Simulation summary

r2SCAN+rVV10 gives AgGa3 in P4/mmm, no. 123 a bulk modulus K of 77 GPa.
r²SCAN predicts that AgLaMn2O9Sr3(10-10) in P321, no. 150 has a surface energy per unit area of 1.50 J/m².
PBEsol predicts that NbW4Ge2Si8 in I4/mmm has a bulk modulus K of 215 GPa.
r²SCAN gives ErNbOsRu(100) in F-43m, no. 216 a work function of 3.68 eV.
r2SCAN, static, by perturbation theory predicts that Hg3I2Te2 in I2_13, no. 199 has a powder average of the second-order non-linear coefficient d at zero frequency of 1.11 pm/V and a maximum static SHG coefficient for parallel polarizations of 1.51 pm/V.
r2SCAN+rVV10 gives IrNi2Pt2 in C2/m, no. 12 a ρ of 17.55 g cm⁻³, an energy relative to competing phases of 90 meV atom⁻¹, a cohesive energy of 5.94 eV atom⁻¹ and a density of states at the Fermi level of 0.93 per eV per atom.
HSE06 gives GaO4RhZn in Imma, no. 74 (temperature: 300) a largest eigenvalue of the κl tensor at 300 K (HSE06 + BTE) of 37.73 W/m-K, an isotopically pure mean κL at 300 K (HSE06, BTE) of 35.19 W/m-K, a fractional four-phonon scattering rate Γ4/Γ_tot of heat-carrying phonons at 300 K from the HSE06 Boltzmann transport equation (BTE) of 3.7 %, a thermal-conductivity-weighted median phonon mean free path at 300 K from HSE06 BTE calculations of 220.2 nm, a lattice thermal conductivity along the a axis at 300 K from the Boltzmann transport equation with HSE06 of 31.03 W/m-K and a κph,b (300 K, HSE06 BTE) of 37.73 W/m-K.
r²SCAN gives the (14-1) surface of YSbO4 in C2/c a surface energy per unit area of 0.92 J/m².
HSE06 gives Cd5OS4 in I-4m2, no. 119 a smallest vertical energy difference, up to 5 eV, between the electron band and the next band near the conduction band edge in HSE06 of 1.95 eV and a limited electron m*_DOS (HSE06) of 0.17 m0.
r2SCAN+rVV10 gives Cs2PdSn2Te9Tl2 in Fmmm, no. 69 an atomic volume of 35.2 A^3/atom.
Boltzmann equation in r2SCAN+rVV10 gives ordered In0.25Ga0.75Sb in P-43m, no. 215 a proportion of κL due to wave-like phonon tunnelling at 300 K (Boltzmann equation, r2SCAN) of 1.00 %, an anisotropy factor κ_lat(max)/κ_lat(min) at T = 300 K from the BTE with the r2SCAN meta-GGA of 1.00, a lattice thermal conductivity along the least conductive direction at 300 K (BTE, r2SCAN) of 17.40 W/m-K, an average phonon broadening relative to mode frequency at 300 K from the BTE with the r2SCAN functional of 0.60 % and a mean phonon thermal conductivity κph at 300 K calculated using r2SCAN with van der Waals corrections of 17.4 W/m-K.
r²SCAN gives Br4CsMo in R3m, no. 160 a shear modulus μ of 5 GPa and a tensile modulus of 12 GPa.
HSE06 with spin-orbit coupling gives HgMo3Se6 in C2/m, no. 12 a HSE06 direct–fundamental gap difference including SOC of 0.12 eV and a decrease in the HSE06 bandgap on including SOC of 0.01 eV.
r²SCAN predicts that BaCu3S3 in Pm-3n has an atomic volume of 19.3 A^3/atom.
PBEsol predicts that Ga2HfZn in P4/mmm, no. 123 has a shear modulus μ of 70 GPa and a tensile modulus of 175 GPa.
PBEsol predicts that Pd2PoTe in P-6m2, no. 187 has a shear modulus μ of 24 GPa and a tensile modulus of 67 GPa.
r²SCAN gives B4O9Sc2 in C2, no. 5 a ρ of 2.71 g cm⁻³, an energy relative to competing phases of 100 meV atom⁻¹ and a cohesive energy of 6.83 eV atom⁻¹.
r²SCAN predicts that Mo4RuSi3(112) in I4/mcm, no. 140 has a surface energy per unit area of 2.34 J/m².
r²SCAN predicts that La2Zn17 in R-3m has a middle principal plasma frequency normalised by the highest of 0.96, a solar-weighted absorptance of a planar surface of 33 %, a daylight transmittance at a film thickness of 10 nm of 11 %, a plasmonic figure of merit −ε′/ε″ at 633 nm of 0.10, a reflectivity at 633 nm of 65 % and a difference in reflectivity between polarization directions at a wavelength of 633 nm of 1 points.
r2SCAN+rVV10 predicts that K2PdPoSe(010) in Imm2, no. 44 has a surface energy per unit area of 0.40 J/m².
r2SCAN+rVV10 gives S8SrTiTl5V(001) in P2_1, no. 4 a surface energy per unit area of 0.33 J/m².
HSE06 gives GaAl(H2S)BrCl5·H2O in P-1, no. 2 a theoretical band gap of 5.48 eV.
r2SCAN+rVV10 gives the (101) surface of WO3 in P4/nmm a surface energy per unit area of 0.60 J/m².
r2SCAN+U predicts that Mg4MnO5 in I4/m has a theoretical band gap of 3.24 eV.
r²SCAN gives O2Sc2Te in P-3m1, no. 164 a heat of formation of -2.94 eV atom⁻¹.
r2SCAN+rVV10 predicts that CaMg2Sb2 in Fdd2, no. 43 has a heat of formation of -0.72 eV atom⁻¹.
r²SCAN predicts that half-Heusler PtSnTi (temperature: 300) has a lattice thermal conductivity along the most conductive direction at 300 K (BTE, r2SCAN) of 18.92 W/m-K, a r2SCAN-BTE orientationally averaged lattice thermal conductivity at 300 K in the isotopically pure limit of 19.43 W/m-K, a relative weight of four-phonon processes in the scattering of heat-conducting phonons at 300 K (r2SCAN Boltzmann transport) of 4.5 %, a mean free path above which phonons carry half of the heat at 300 K (Boltzmann transport, r²SCAN) of 143.8 nm, a r2SCAN phonon thermal conductivity in the a direction at 300 K from Boltzmann transport theory of 18.92 W/m-K and a lattice thermal conductivity along the b axis at 300 K (BTE, r2SCAN) of 18.92 W/m-K.
r²SCAN gives Zr10Co5Ir4CuSn2Bi8 in P-4 a magnetization M of 0.00 μ_B/atom.
r2SCAN+rVV10 predicts that As2O2S(110) in P2_1/c, no. 14 has a surface energy per unit area of 0.17 J/m².
PBEsol, with the gap widened to HSE06's gives BiO3Tm in R3c, no. 161 (remark: 4f levels left out) an ε∞ (scissor-corrected to the HSE06 gap) of 4.4 and a static dielectric constant with the band gap corrected to the HSE06 value of 16.2.
anisotropic Eliashberg theory in r2SCAN predicts that N3SiTi4 in P-3m1, no. 164 has a superconducting transition temperature from anisotropic Eliashberg theory with the r2SCAN functional of 4.2 K.
r²SCAN gives PtScZn(021) in Cmcm, no. 63 a surface energy per unit area of 1.48 J/m².